Calculated properties

evGW0 gives orthorhombic AlO4ScSr (Pnma) a calculated bandgap of 7.18 eV.
hybrid DFT (HSE06) predicts that tetragonal Cl4LiOTa (I-4) has a calculated bandgap of 4.17 eV.
hybrid DFT (HSE06) predicts that Mg3WO6 (R-3) has a calculated bandgap of 4.83 eV.
DFT (r2SCAN) gives RbWO3 (Pm-3m) a calculated bandgap of 0.00 eV.